{"compound": "Sr2Ir3CuGa4", "space_group": "No. 115", "system": "neutral hydrogen in an interstitial position, 30-atom cell, from the pure elements", "method": "PET-MAD-S 1.6 (machine-learned potential)", "formation enthalpy [eV]": 0.05}
{"compound": "TaPd5Zn4", "space_group": "No. 123", "system": "neutral zinc-site vacancy (site 1 of 2), 40-atom cell, from the pure elements", "method": "PET-MAD-S 1.6 (machine-learned potential)", "formation enthalpy [eV]": 1.35}
{"compound": "ordered Ge0.5Si0.5NbSb", "space_group": "No. 115", "system": "neutral germanium self-interstitial, 24-atom cell, from the pure elements", "method": "DFT-HSE06", "remark": "doubtful: it includes the strain energy of another functional's geometry", "formation enthalpy [eV]": 5.41}
{"compound": "In2Al5AsSb6", "space_group": "Imm2", "system": "neutral O interstitial, 28-atom cell, from the pure elements", "method": "DFT-r2SCAN", "formation enthalpy [eV]": -2.03}
{"compound": "Ti2Sn3SSe9", "space_group": "No. 1", "system": "neutral sulfur-on-selenium antisite defect (site 8 of 9), 30-atom cell, from the pure elements", "method": "HSE06+D3(BJ)", "remark": "doubtful: it includes the strain energy of another functional's geometry", "formation enthalpy [eV]": -0.28}
{"compound": "BiTeO4", "space_group": "No. 9", "system": "neutral oxygen-site vacancy (site 3 of 8), 24-atom cell, from the pure elements", "method": "DFT-PBEsol", "formation enthalpy [eV]": 2.11}
{"compound": "MgPt2Al", "space_group": "No. 139", "system": "neutral aluminum-site vacancy, 32-atom cell, from the pure elements", "method": "LAK", "remark": "doubtful: it includes the strain energy of another functional's geometry", "formation enthalpy [eV]": 1.43}
{"compound": "LiBa3Nb2O9", "space_group": "No. 164", "system": "neutral barium-site vacancy (site 1 of 2), 45-atom cell, from the pure elements", "method": "BEEF-vdW", "remark": "doubtful: it includes the strain energy of another functional's geometry", "formation enthalpy [eV]": 9.26}